Relaxed structures from a DFT study of hexafluoroacetylacetone (enol) adsorbed on β-Si3N4(0001) with 6.0 OH and 6.0 NH per nm²

They can include metastable forms and reference structures, such as a clean host or a free molecule. Learned potentials proposed many of the starting structures, and made any amorphous part.

A slab (C5F6H38N60O11Si45), relaxed in r2SCAN+rVV10 with the first 60 atoms held:
165
Lattice="13.1581 0 0 -6.5791 11.3953 0 0 0 29" pbc="T T F"
H 10.907 0.976 5
H 6.859 1.361 5
H 1.971 1.461 5
H 4.328 4.775 5
H 0.28 5.159 5
H 8.55 5.26 5
H -2.251 8.573 5
H 6.859 8.957 5
H 1.971 9.058 5
H 4.546 1.866 5.36
H -0.657 2.727 5.36
H 9.268 3.005 5.359
H -2.033 5.664 5.36
H 5.922 6.525 5.36
H 2.689 6.803 5.359
H 4.546 9.463 5.36
H -0.657 10.323 5.36
H -3.89 10.602 5.359
N 8.772 0 6.197
Si 10.487 0.212 6.197
Si 7.731 1.379 6.197
Si 1.52 2.207 6.197
N -0.203 2.392 6.197
N 4.609 2.426 6.197
N 8.752 2.779 6.197
N 2.193 3.798 6.197
Si 3.908 4.011 6.197
Si 1.152 5.177 6.197
Si 8.099 6.006 6.197
N -1.97 6.225 6.197
N 6.376 6.191 6.197
N 2.173 6.577 6.197
N -4.386 7.597 6.197
Si -2.672 7.809 6.197
Si 7.731 8.975 6.197
Si 1.52 9.804 6.197
N -0.203 9.989 6.197
N 4.609 10.023 6.197
N -4.406 10.375 6.197
N 4.386 0 7.649
N 10.985 1.02 7.649
N 1.97 1.372 7.649
N 6.782 1.406 7.649
Si 5.059 1.591 7.649
Si -1.152 2.42 7.649
Si 9.251 3.586 7.649
N -2.193 3.799 7.649
N 4.406 4.818 7.649
N 0.203 5.205 7.649
N 8.549 5.171 7.649
Si -1.52 5.389 7.649
Si 5.427 6.218 7.649
Si 2.672 7.384 7.649
N 4.386 7.597 7.649
N -2.173 8.617 7.649
N 1.97 8.969 7.649
N 6.782 9.003 7.649
Si 5.059 9.188 7.649
Si -1.152 10.017 7.649
Si -3.908 11.183 7.649
N 8.77 0 9.115
Si 10.49 0.2 9.101
Si 7.74 1.391 9.098
Si 1.504 2.21 9.096
N -0.221 2.394 9.098
N 4.615 2.41 9.101
N 8.764 2.792 9.101
N 2.192 3.799 9.124
Si 3.913 3.997 9.099
Si 1.16 5.19 9.099
Si 8.084 6.007 9.099
N -1.965 6.206 9.102
N 6.358 6.195 9.1
N 2.188 6.589 9.098
N -4.386 7.596 9.12
Si -2.665 7.794 9.099
Si 7.741 8.987 9.098
Si 1.505 9.807 9.097
N -0.221 9.993 9.1
N 4.614 10.008 9.101
N -4.39 10.387 9.099
N 1.957 1.379 10.541
N 6.801 1.429 10.549
N 1.944 8.971 10.546
N 6.801 9.029 10.55
N 10.987 0.996 10.554
Si 5.082 1.589 10.564
Si -1.166 2.401 10.562
Si 9.243 3.604 10.567
N 4.413 4.795 10.552
N 0.221 5.228 10.552
N 8.52 5.175 10.553
Si -1.502 5.38 10.566
Si 5.412 6.206 10.563
Si 2.668 7.404 10.559
N -2.162 8.589 10.551
Si 5.081 9.19 10.565
Si -1.161 9.999 10.565
Si -3.907 11.201 10.559
N 4.391 0 10.664
N 10.964 3.796 10.66
N 4.388 7.602 10.66
N -0.154 2.404 11.939
Si 10.477 0.227 12.028
Si 7.735 1.357 12.015
Si 1.536 2.215 12.004
N 4.572 2.448 11.97
N 8.754 2.737 11.974
Si 3.893 4.022 12.021
Si 1.155 5.157 12.015
Si 8.109 6.019 12.017
N -2.011 6.238 11.975
N 6.407 6.224 11.967
N 2.19 6.526 11.96
Si -2.688 7.815 12.017
Si 7.733 8.958 12.016
Si 1.54 9.814 12.012
N -0.165 10.011 11.971
N 4.579 10.046 11.977
N -4.394 10.332 11.97
N -4.386 7.599 12.14
N 2.195 11.393 12.128
N 2.193 3.795 12.168
H 4.119 1.825 12.638
H 9.516 2.656 12.648
H -2.472 5.616 12.64
H 2.959 6.439 12.624
H 6.099 6.932 12.634
H 4.109 9.426 12.637
H -3.614 10.222 12.619
H -0.467 10.726 12.633
H -0.53 2.954 12.705
H 1.893 0.406 13.176
H -0.56 5.806 13.195
H 1.876 8.032 13.238
H -1.315 8.996 13.248
H 6.025 9.558 13.241
O 6.757 1.306 13.322
O 2.075 1.357 13.294
H 6.042 1.958 13.273
H 8.447 4.253 13.277
O 4.341 4.89 13.329
O 0.181 5.186 13.325
H 5.261 5.193 13.276
O 8.615 5.206 13.334
O -2.232 8.686 13.32
O 6.755 8.924 13.321
O 2.068 8.981 13.313
O 10.847 1.073 13.366
H 11.752 1.322 13.589
F 10.923 3.825 14.284
O -0.052 2.466 14.899
H 1.783 2.271 15.141
C -0.242 3.509 15.525
C -1.658 4.12 15.462
F -1.657 5.451 15.597
O 2.476 2.661 15.73
C 0.726 4.166 16.338
F 10.738 3.603 16.433
C 1.999 3.687 16.383
F 4.11 4.715 16.501
H 0.469 5.056 16.889
C 3.069 4.334 17.247
F 2.598 5.408 17.89
F 3.51 3.46 18.162

A slab (C5F6H38N60O11Si45), relaxed in r2SCAN+rVV10 with the first 60 atoms held:
165
Lattice="13.1581 0 0 -6.5791 11.3953 0 0 0 29" pbc="T T F"
H 10.907 0.976 5
H 6.859 1.361 5
H 1.971 1.461 5
H 4.328 4.775 5
H 0.28 5.159 5
H 8.55 5.26 5
H -2.251 8.573 5
H 6.859 8.957 5
H 1.971 9.058 5
H 4.546 1.866 5.36
H -0.657 2.727 5.36
H 9.268 3.005 5.359
H -2.033 5.664 5.36
H 5.922 6.525 5.36
H 2.689 6.803 5.359
H 4.546 9.463 5.36
H -0.657 10.323 5.36
H -3.89 10.602 5.359
N 8.772 0 6.197
Si 10.487 0.212 6.197
Si 7.731 1.379 6.197
Si 1.52 2.207 6.197
N -0.203 2.392 6.197
N 4.609 2.426 6.197
N 8.752 2.779 6.197
N 2.193 3.798 6.197
Si 3.908 4.011 6.197
Si 1.152 5.177 6.197
Si 8.099 6.006 6.197
N -1.97 6.225 6.197
N 6.376 6.191 6.197
N 2.173 6.577 6.197
N -4.386 7.597 6.197
Si -2.672 7.809 6.197
Si 7.731 8.975 6.197
Si 1.52 9.804 6.197
N -0.203 9.989 6.197
N 4.609 10.023 6.197
N -4.406 10.375 6.197
N 4.386 0 7.649
N 10.985 1.02 7.649
N 1.97 1.372 7.649
N 6.782 1.406 7.649
Si 5.059 1.591 7.649
Si -1.152 2.42 7.649
Si 9.251 3.586 7.649
N -2.193 3.799 7.649
N 4.406 4.818 7.649
N 0.203 5.205 7.649
N 8.549 5.171 7.649
Si -1.52 5.389 7.649
Si 5.427 6.218 7.649
Si 2.672 7.384 7.649
N 4.386 7.597 7.649
N -2.173 8.617 7.649
N 1.97 8.969 7.649
N 6.782 9.003 7.649
Si 5.059 9.188 7.649
Si -1.152 10.017 7.649
Si -3.908 11.183 7.649
N 8.772 0.001 9.115
Si 10.492 0.198 9.098
Si 7.74 1.39 9.097
Si 1.504 2.209 9.099
N -0.221 2.395 9.101
N 4.612 2.408 9.098
N 8.764 2.792 9.1
N 2.193 3.798 9.124
Si 3.914 3.997 9.099
Si 1.161 5.189 9.095
Si 8.082 6.007 9.099
N -1.969 6.205 9.099
N 6.356 6.195 9.102
N 2.184 6.59 9.098
N -4.387 7.597 9.12
Si -2.667 7.795 9.097
Si 7.739 8.988 9.099
Si 1.507 9.807 9.101
N -0.22 9.992 9.101
N 4.615 10.006 9.101
N -4.393 10.389 9.1
N 10.994 0.992 10.55
N 6.797 1.427 10.546
N 0.214 5.213 10.539
N -2.161 8.587 10.55
N 1.945 1.377 10.552
Si 5.077 1.584 10.559
Si -1.166 2.4 10.565
Si 9.239 3.602 10.565
N 4.416 4.791 10.552
N 8.518 5.174 10.551
Si -1.505 5.379 10.558
Si 5.41 6.206 10.566
Si 2.662 7.405 10.562
N 1.948 8.979 10.554
N 6.8 9.025 10.552
Si 5.078 9.185 10.567
Si -1.161 9.996 10.566
Si -3.911 11.201 10.564
N 10.961 3.793 10.664
N 4.384 7.599 10.661
N -2.19 11.39 10.662
N 2.157 6.527 11.938
Si 10.465 0.218 12.016
Si 7.728 1.354 12.012
Si 1.535 2.214 12.021
N -0.167 2.412 11.97
N 4.555 2.438 11.96
N 8.751 2.733 11.971
Si 3.887 4.018 12.016
Si 1.149 5.159 12.001
Si 8.11 6.016 12.018
N -2.015 6.235 11.969
N 6.406 6.218 11.976
Si -2.69 7.816 12.015
Si 7.735 8.959 12.018
Si 1.537 9.803 12.029
N -0.168 10.001 11.978
N 4.572 10.042 11.974
N -4.395 10.331 11.968
N -4.386 7.595 12.14
N 2.189 11.393 12.128
N 2.188 3.8 12.169
H 4.097 1.815 12.625
H 9.521 2.638 12.633
H -0.48 3.115 12.638
H -2.504 5.615 12.616
H 6.098 6.927 12.642
H 4.122 9.421 12.648
H -3.629 10.244 12.635
H -0.47 10.718 12.638
H 2.818 6.581 12.708
H 6.018 1.955 13.24
H 8.447 4.237 13.25
H 5.303 5.178 13.204
H -0.606 5.754 13.159
H -1.315 8.994 13.241
H 1.865 0.445 13.28
O 10.909 1.092 13.322
O 6.743 1.313 13.313
O 2.065 1.393 13.329
H 11.832 1.384 13.276
O 4.395 4.847 13.327
O 0.127 5.122 13.285
O 8.639 5.186 13.32
O -2.23 8.679 13.321
O 6.775 8.922 13.333
H 6.037 9.548 13.28
O 2.089 9.058 13.365
H 1.845 8.154 13.598
F 4.431 7.581 14.371
O 2.123 6.389 14.893
H 0.977 4.864 15.079
C 3.099 5.997 15.532
C 4.354 6.897 15.525
O 0.961 4.081 15.681
F 5.491 6.207 15.671
C 2.08 3.966 16.346
C 3.145 4.812 16.323
F 1.88 1.625 16.456
F 4.277 7.786 16.524
H 4.029 4.566 16.888
C 2.076 2.712 17.207
F 3.229 2.564 17.866
F 1.085 2.779 18.107

A slab (C5F6H38N60O11Si45), relaxed in r2SCAN+rVV10 with the first 60 atoms held:
165
Lattice="13.1581 0 0 -6.5791 11.3953 0 0 0 29" pbc="T T F"
H 10.907 0.976 5
H 6.859 1.361 5
H 1.971 1.461 5
H 4.328 4.775 5
H 0.28 5.159 5
H 8.55 5.26 5
H -2.251 8.573 5
H 6.859 8.957 5
H 1.971 9.058 5
H 4.546 1.866 5.36
H -0.657 2.727 5.36
H 9.268 3.005 5.359
H -2.033 5.664 5.36
H 5.922 6.525 5.36
H 2.689 6.803 5.359
H 4.546 9.463 5.36
H -0.657 10.323 5.36
H -3.89 10.602 5.359
N 8.772 0 6.197
Si 10.487 0.212 6.197
Si 7.731 1.379 6.197
Si 1.52 2.207 6.197
N -0.203 2.392 6.197
N 4.609 2.426 6.197
N 8.752 2.779 6.197
N 2.193 3.798 6.197
Si 3.908 4.011 6.197
Si 1.152 5.177 6.197
Si 8.099 6.006 6.197
N -1.97 6.225 6.197
N 6.376 6.191 6.197
N 2.173 6.577 6.197
N -4.386 7.597 6.197
Si -2.672 7.809 6.197
Si 7.731 8.975 6.197
Si 1.52 9.804 6.197
N -0.203 9.989 6.197
N 4.609 10.023 6.197
N -4.406 10.375 6.197
N 4.386 0 7.649
N 10.985 1.02 7.649
N 1.97 1.372 7.649
N 6.782 1.406 7.649
Si 5.059 1.591 7.649
Si -1.152 2.42 7.649
Si 9.251 3.586 7.649
N -2.193 3.799 7.649
N 4.406 4.818 7.649
N 0.203 5.205 7.649
N 8.549 5.171 7.649
Si -1.52 5.389 7.649
Si 5.427 6.218 7.649
Si 2.672 7.384 7.649
N 4.386 7.597 7.649
N -2.173 8.617 7.649
N 1.97 8.969 7.649
N 6.782 9.003 7.649
Si 5.059 9.188 7.649
Si -1.152 10.017 7.649
Si -3.908 11.183 7.649
N 8.771 0 9.115
Si 10.49 0.2 9.101
Si 7.74 1.391 9.098
Si 1.504 2.21 9.095
N -0.221 2.394 9.098
N 4.615 2.41 9.101
N 8.765 2.792 9.101
N 2.193 3.799 9.124
Si 3.914 3.997 9.1
Si 1.16 5.19 9.099
Si 8.084 6.007 9.1
N -1.964 6.206 9.102
N 6.358 6.195 9.1
N 2.188 6.588 9.098
N -4.386 7.596 9.12
Si -2.664 7.794 9.099
Si 7.741 8.987 9.098
Si 1.505 9.807 9.097
N -0.221 9.992 9.1
N 4.615 10.008 9.101
N -4.39 10.386 9.099
N 1.957 1.378 10.54
N 6.802 1.428 10.549
N 1.944 8.971 10.546
N 6.802 9.029 10.55
N 10.987 0.997 10.554
Si 5.083 1.589 10.564
Si -1.165 2.401 10.562
Si 9.243 3.604 10.567
N 4.413 4.795 10.552
N 0.221 5.228 10.552
N 8.521 5.175 10.552
Si -1.501 5.38 10.566
Si 5.413 6.206 10.563
Si 2.669 7.404 10.559
N -2.161 8.589 10.551
Si 5.081 9.19 10.566
Si -1.161 9.999 10.565
Si -3.906 11.201 10.558
N 4.392 -0.001 10.664
N 10.964 3.796 10.661
N 4.388 7.602 10.661
N -0.153 2.404 11.939
Si 10.478 0.228 12.029
Si 7.736 1.357 12.016
Si 1.536 2.214 12.002
N 4.573 2.448 11.97
N 8.755 2.737 11.974
Si 3.894 4.021 12.021
Si 1.155 5.156 12.015
Si 8.11 6.018 12.018
N -2.009 6.238 11.975
N 6.408 6.223 11.968
N 2.19 6.525 11.96
Si -2.687 7.814 12.018
Si 7.734 8.957 12.015
Si 1.542 9.814 12.012
N -0.164 10.011 11.971
N 4.58 10.047 11.978
N -4.392 10.331 11.969
N -4.385 7.598 12.14
N 2.196 11.393 12.128
N 2.194 3.794 12.169
H 4.12 1.825 12.638
H 9.517 2.657 12.648
H -2.469 5.616 12.642
H 2.958 6.439 12.625
H 6.1 6.93 12.635
H 4.11 9.427 12.638
H -3.612 10.219 12.617
H -0.467 10.725 12.633
H -0.529 2.953 12.706
H 1.896 0.398 13.161
H -0.557 5.803 13.201
H 1.876 8.033 13.239
H -1.314 8.995 13.249
H 6.026 9.558 13.241
O 2.077 1.349 13.287
O 6.758 1.305 13.322
H 6.043 1.958 13.275
H 8.449 4.253 13.28
O 4.34 4.889 13.33
O 0.184 5.183 13.327
H 5.261 5.191 13.28
O 8.62 5.205 13.333
O -2.232 8.687 13.32
O 6.757 8.923 13.321
O 2.07 8.981 13.313
O 10.847 1.078 13.365
H 11.752 1.323 13.593
F -2.211 3.846 14.353
O -0.028 2.453 14.897
H 1.836 2.216 15.107
C -0.185 3.494 15.535
C -1.592 4.129 15.512
F -1.564 5.46 15.65
O 2.528 2.587 15.708
C 0.811 4.125 16.336
C 2.073 3.618 16.37
F 10.826 3.623 16.506
F 4.216 4.578 16.497
H 0.579 5.015 16.898
C 3.16 4.231 17.238
F 2.722 5.319 17.88
F 3.569 3.342 18.153

A slab (C5F6H38N60O11Si45), relaxed in r2SCAN+rVV10 with the first 60 atoms held:
165
Lattice="13.1581 0 0 -6.5791 11.3953 0 0 0 29" pbc="T T F"
H 10.907 0.976 5
H 6.859 1.361 5
H 1.971 1.461 5
H 4.328 4.775 5
H 0.28 5.159 5
H 8.55 5.26 5
H -2.251 8.573 5
H 6.859 8.957 5
H 1.971 9.058 5
H 4.546 1.866 5.36
H -0.657 2.727 5.36
H 9.268 3.005 5.359
H -2.033 5.664 5.36
H 5.922 6.525 5.36
H 2.689 6.803 5.359
H 4.546 9.463 5.36
H -0.657 10.323 5.36
H -3.89 10.602 5.359
N 8.772 0 6.197
Si 10.487 0.212 6.197
Si 7.731 1.379 6.197
Si 1.52 2.207 6.197
N -0.203 2.392 6.197
N 4.609 2.426 6.197
N 8.752 2.779 6.197
N 2.193 3.798 6.197
Si 3.908 4.011 6.197
Si 1.152 5.177 6.197
Si 8.099 6.006 6.197
N -1.97 6.225 6.197
N 6.376 6.191 6.197
N 2.173 6.577 6.197
N -4.386 7.597 6.197
Si -2.672 7.809 6.197
Si 7.731 8.975 6.197
Si 1.52 9.804 6.197
N -0.203 9.989 6.197
N 4.609 10.023 6.197
N -4.406 10.375 6.197
N 4.386 0 7.649
N 10.985 1.02 7.649
N 1.97 1.372 7.649
N 6.782 1.406 7.649
Si 5.059 1.591 7.649
Si -1.152 2.42 7.649
Si 9.251 3.586 7.649
N -2.193 3.799 7.649
N 4.406 4.818 7.649
N 0.203 5.205 7.649
N 8.549 5.171 7.649
Si -1.52 5.389 7.649
Si 5.427 6.218 7.649
Si 2.672 7.384 7.649
N 4.386 7.597 7.649
N -2.173 8.617 7.649
N 1.97 8.969 7.649
N 6.782 9.003 7.649
Si 5.059 9.188 7.649
Si -1.152 10.017 7.649
Si -3.908 11.183 7.649
N 8.774 -0.001 9.119
Si 10.494 0.199 9.101
Si 7.741 1.389 9.094
Si 1.502 2.209 9.099
N -0.223 2.399 9.102
N 4.611 2.407 9.099
N 8.76 2.794 9.101
N 2.193 3.799 9.123
Si 3.914 3.996 9.098
Si 1.159 5.189 9.099
Si 8.089 6.011 9.1
N -1.964 6.207 9.101
N 6.361 6.196 9.101
N 2.189 6.587 9.1
N -4.385 7.6 9.112
Si -2.665 7.795 9.097
Si 7.74 8.988 9.096
Si 1.506 9.806 9.098
N -0.22 9.991 9.099
N 4.612 10.005 9.099
N -4.395 10.39 9.101
N 6.793 1.403 10.535
N -2.161 8.588 10.547
N 1.943 8.968 10.549
N 6.797 9.027 10.546
N 10.996 0.993 10.552
N 1.942 1.379 10.552
Si 5.078 1.576 10.554
Si -1.173 2.408 10.567
Si 9.233 3.606 10.571
N 4.424 4.789 10.552
N 0.221 5.227 10.553
N 8.53 5.187 10.555
Si -1.504 5.384 10.566
Si 5.42 6.204 10.564
Si 2.669 7.401 10.562
Si 5.077 9.187 10.563
Si -1.164 9.997 10.562
Si -3.917 11.202 10.565
N 10.958 3.801 10.663
N 4.39 7.595 10.665
N -2.196 11.388 10.66
N 8.719 2.725 11.938
Si 10.467 0.23 12.024
Si 7.732 1.345 11.997
Si 1.531 2.217 12.02
N -0.169 2.426 11.968
N 4.565 2.427 11.966
Si 3.897 4.01 12.014
Si 1.155 5.155 12.018
Si 8.118 6.015 12.026
N -2.014 6.243 11.973
N 6.407 6.213 11.989
N 2.187 6.526 11.968
Si -2.693 7.819 12.012
Si 7.731 8.962 12.009
Si 1.535 9.805 12.018
N -0.169 10.005 11.97
N 4.565 10.043 11.967
N -4.406 10.339 11.974
N -4.389 7.606 12.113
N 2.191 11.384 12.149
N 2.2 3.797 12.155
H 4.075 1.809 12.615
H -0.486 3.122 12.643
H -2.459 5.621 12.647
H 2.954 6.443 12.633
H 6.125 6.967 12.618
H 4.103 9.422 12.631
H -3.637 10.244 12.638
H -0.472 10.724 12.628
H 9.306 2.878 12.752
H 5.983 1.92 13.131
H 5.298 5.247 13.127
H 1.861 8.025 13.248
H 6.021 9.551 13.241
H 1.867 0.439 13.255
O 10.932 1.066 13.341
O 6.72 1.297 13.283
O 2.05 1.389 13.325
H 11.847 1.379 13.277
O 4.415 4.867 13.311
O 0.179 5.125 13.325
O 8.681 5.238 13.335
H -0.548 5.764 13.25
O -2.245 8.688 13.319
O 6.747 8.91 13.312
H -1.329 9.002 13.251
O 2.054 8.973 13.323
H 8.109 4.657 13.863
H 5.058 3.45 14.879
O 6.889 3.745 14.996
O 4.421 2.739 15.135
F 9.481 3.258 15.199
F -2.644 11.316 15.181
C 7.208 2.799 15.721
F 9.02 1.27 15.93
C 5.002 1.863 15.915
C 8.703 2.564 16.03
C 4.065 0.718 16.26
C 6.305 1.861 16.299
F 2.857 1.157 16.6
H 6.675 1.063 16.924
F 8.967 2.962 17.286
F -2.031 11.372 17.26
